DFT results

r²SCAN+rVV10 run on pristine W(110), reaction Si2Cl6 → Si(SiCl3)Cl2* + Cl* at a full inhibitor layer of butanethiol (bound by BuSH → C4H9S* + ½ H2; 6.1 per nm²), less one molecule per cell,, 1.48 nm² cell (remark: not checked against measurements; from a constrained structure, not a true saddle; the reference layer relaxed to a lower form; the top may be a constrained point on the way into the layer) finished: saddle-point energy relative to the isolated reactants = 0.42 eV, energy barrier with respect to the adsorbed state = 0.98 eV, change in transition-state energy due to the inhibitor (inhibited − uninhibited, most favorable site on each) = 1.17 eV
transition-state theory on rev-vdW-DF2//r²SCAN+rVV10 run on pristine Cu(110), reaction MoCl5 → MoCl4* + Cl* at a full inhibitor layer of aniline (bound by aniline → C6H6N* + ½ H2; 3.7 per nm²), less one molecule per cell,, 1.08 nm² cell, gas at 10 Pa (remark: not checked against measurements; other bonds change too; the inhibitors move aside, over an unknown barrier; with estimated vibrations) finished: Arrhenius activation energy E_a with the adsorbed state as initial state, T = 400 °C = 0.30 eV, log10 of the surface reaction rate constant relative to the adsorbed state, k in s⁻¹, T = 400 °C = 11.0, log10 k_r (reverse reaction, k_r in s⁻¹) at 400 °C = 11.6, base-10 logarithm of the per-site forward rate in s⁻¹ at 400 °C, assuming no reverse reaction = 4.1
rev-vdW-DF2//r²SCAN+rVV10 run on Si0.5Ge0.5(100)-(2×1), with one H on each dimer atom, reaction Ge-H* + MoF6 → Ge-F* + MoHF5, 1.22 nm² cell (remark: r2SCAN+rVV10 missed its lab check on barriers; a higher saddle may lie on the way; one random arrangement of the alloy; the path was followed in a higher electronic state) finished: saddle-point energy relative to the isolated reactants = 0.42 eV
r²SCAN+rVV10 run on wurtzite ZnO(0001) surface hydroxylated with 5.6 OH/nm² at bridging sites, reaction O-H* + Hf(NEtMe)4 → O-Hf(NEtMe)3* + HNEtMe (Hf(NEtMe)4 = tetrakis(ethylmethylamido)hafnium), 1.08 nm² cell (remark: crowded by its periodic images; other bonds change too; the polar slab has an unscreened field) finished: H–N separation at the saddle point for the bond that forms = 1.42 Å, Hf–O separation at the saddle point for the bond that forms = 2.10 Å, d_TS(O–H) of the bond cleaved in the reaction = 1.10 Å, d_TS(Hf–N) of the bond cleaved in the reaction = 2.36 Å, lower limit of the transition-state imaginary frequency = 370 cm^-1, zero-point correction to the TS energy referenced to the separated reactants = 0.02 eV
transition-state theory on rev-vdW-DF2//r²SCAN+rVV10 run on pristine Ru(0001), reaction Ru(tmm)(CO)3 → Ru(tmm)(CO)2* + CO* (Ru(tmm)(CO)3 = tricarbonyl(trimethylenemethane)ruthenium) at a full inhibitor layer of benzoic acid (bound by PhCOOH → C7H5O2* + ½ H2; 1.9 per nm²), less one molecule per cell,, 1.57 nm² cell, gas at 10 Pa (remark: not checked against measurements; from a constrained structure, not a true saddle; the product can fall back, so it assumes a further step that takes 1 s; with estimated vibrations) finished: log10 of the net turnover frequency in s⁻¹ at 150 °C, neglecting competing reactions = 2.4, log10 of the net turnover frequency in s⁻¹ at 250 °C, neglecting competing reactions = 2.0, log10 of the net turnover frequency in s⁻¹ at 350 °C, neglecting competing reactions = 1.7
ωB97M-V//r²SCAN+rVV10 run on amorphous HfO2 with 6.7 OH per nm², Hf(NO3)4 adsorbed on a full inhibitor layer of (dimethylamino)trimethylsilane (bound by SiMe3(NMe2) + H* → SiC3H9* + C2H7N; 2.5 per nm²), less one molecule per cell,, 1.19 nm² cell (remark: not checked against measurements; one patch of a glass that a learned potential made) finished: energy of molecular adsorption, with negative values meaning bound = -2.42 eV
HSE06-D3(BJ)//r²SCAN+rVV10 run on amorphous SiO2 with 4.1 OH/nm², reaction O-[C6H15Si]* + HfCl4 → O-HfCl3* + [C6H15Si]Cl at a full inhibitor layer of (tert-butyl)(dimethylamino)dimethylsilane (bound by SiMe2(tBu)(NMe2) + H* → SiC6H15* + C2H7N; 2.1 per nm²), 1.45 nm² cell (remark: not checked against measurements; one patch of a glass that a learned potential made; the slab has a lower form) finished: saddle-point energy relative to the isolated reactants = 1.62 eV, energy barrier with respect to the adsorbed state = 2.46 eV, energy change of reaction from isolated reactants to adsorbed products = -0.27 eV, overall energy change of reaction from isolated reactants to isolated products = -0.14 eV
transition-state theory on rev-vdW-DF2//r²SCAN+rVV10 run on amorphous Al2O3 with 7.2 OH per nm², reaction [C6H6N]* + ZnEt2 → Et* + [C6H6N]ZnEt (ZnEt2 = diethylzinc) at a full inhibitor layer of aniline (bound by aniline + OH* → C6H6N* + H2O; 4.5 per nm²), 1.11 nm² cell, gas at 10 Pa (remark: not checked against measurements; a higher saddle may lie on the way; one patch of a glass that a learned potential made; the slab has a lower form; with estimated vibrations) finished: log10 of the net turnover frequency in s⁻¹ at 150 °C, neglecting competing reactions = -29.2, log10 of the net turnover frequency in s⁻¹ at 250 °C, neglecting competing reactions = -23.8, log10 of the net turnover frequency in s⁻¹ at 350 °C, neglecting competing reactions = -20.2